Computed values

DFT (r2SCAN) predicts that Mg₂MnRuN₄ [P2₁/m] has a volume of 9.4 Å³/atom.
DFT (r2SCAN) gives ScMnB₃C [Pbam] a volume of 8.4 Å³/atom.